Task: estimate the r2SCAN+rVV10 result for the reaction RuO4 → RuO3* + O* at a full inhibitor layer of 1-octanethiol (bound by OctSH → C8H17S* + ½ H2; 6.1 per nm²), less one molecule per cell, on clean (111) facet of Cu (A = 1.48 nm² per cell) (remark: an unconfirmed saddle; its electronic state is in doubt).
Answer: Bader charge on the reacting Cu atom in the transition state 0.40 e, Bader charge on the reacting Ru atom in the transition state 1.67 e and Bader charge on the reacting O atom in the transition state -1.07 e